Computed values

crystal, symmetry, system, method, remark, result
monoclinic Zn2Te3O8, #15, tellurium self-interstitial (Te_i), r2SCAN with HSE06 band edges, further charges may be stable, ε(2−/−) − E_v 3.15 eV; E_c − ε(2−/−) 1.60 eV
(100)-oriented tetragonal Sc2RuAg3 surface, #123, "top layer half a layer of RuAg2, then Sc2Ag", r²SCAN, -, E_vac − E_F 3.8 eV
LaY0.25Pd0.75O3, #62, random solid solution, r²SCAN, -, E_form -2.5 eV per atom
(10-12)-oriented trigonal TbAl3Cl12 surface, #151, "top layer Cl, then 2 Cl, from the bulk band edges", r2SCAN+rVV10, 4f levels left out, ionisation energy 8.4 eV